First-principles data

Formula; Space group; Theory; Volume-specific absorption cross-section σ_abs/V of a small sphere in H₂O (400–700 nm) [μm²/μm³]; Volume-specific absorption cross-section σ_abs/V of a small sphere in H₂O (700–1350 nm) [μm²/μm³]
Mg6Au5In; No. 71; DFT-r2SCAN; 6.5; 1.7